{"compound": "ordered Ge1.5Si1.5N4", "space_group": "P-6", "method": "MS2", "remark": "doubtful", "hole conductivity effective mass (directional harmonic mean) [m_0]": 5.093}
{"compound": "ordered Mg0.2Zn0.8O", "space_group": "I-4m2", "method": "WC", "hole conductivity effective mass (directional harmonic mean) [m_0]": 0.633}